First-principles data

Within r2SCAN, a random solid solution of Cu3AsS2.5Se1.5 [I-42m, no. 121] is found to have a heat of formation of -0.24 eV atom⁻¹.

A random solid solution of AlNb0.9Ta0.1O4 [C2/m, no. 12] was studied in r2SCAN, where its heat of formation equals -3.10 eV atom⁻¹.

BiNb [Pmma, no. 51] was studied in r2SCAN+rVV10, where its heat of formation equals 0.03 eV atom⁻¹.